crystal & space group & method & remark & excess enthalpy over a mechanical mixture of I-42m Zn$_4$Se$_3$Te and I-42m Zn$_4$S$_3$Te [meV per atom] \\
\hline
Zn4SeS2Te & I-4 & HISS+SOC & doubtful: it includes the strain energy of another functional's geometry & -1.216 \\